Calculations on Cu diffusion by exchange with a vacancy in titanium monosilicide in Pnma, No. 62 (on the Si site, paired with a V_Si, axes b < c < a) with r2SCAN yield a Bader charge of Cu (at the transition state) of -1.30 e, a magnetic moment of Cu (at the transition state) of 0 μB, a relaxation volume (at the transition state) of 5.1 Å³, a shortest Cu-Si distance (at the transition state) of 2.26 Å and a shortest Cu-Ti distance (at the transition state) of 2.41 Å.
Calculations on a surface Cu atom (bonded to 9 Cu, and to Cl and Mo of the adsorbate; 0.2 Å above the adsorbate-free surface's top heavy atom; one of 2 alike) beside the adsorbed product of the step MoO2Cl2 → MoOCl2* + O* on pristine copper (111) substrate (adsorbed at a surface density of 1.14 × 10¹⁴ per cm²) with r²SCAN on r²SCAN+rVV10 geometries (remark: not fully relaxed in its magnetic state; the product may have lower forms) yield a Bader charge of Cu (ground state) of 0.14 e, a Bader charge of Cu (with the core hole, counting its charge) of 0.65 e and a range of the initial-state Cu 2p3/2 shifts over the like atoms (highest less lowest) of 0.14 eV.